Computed values

When C7H11NO4 (P21) (at 1 GPa) is calculated with r2SCAN+D3(BJ) (remark: doubtful), the mean electron mass is 3.70 electron masses.
We ran LDA on BaAl2GeO6 (R-3) and found that its mean electron mass is 0.51 electron masses.
We ran r²SCAN on Be4CdTe5 (P3m1) and found that its mean electron mass is 0.66 electron masses.
We ran r2SCAN+D3(BJ) on C4H12F4O2Se2Sn2 (P-1) (remark: doubtful) and found that its mean electron mass is 1.59 electron masses.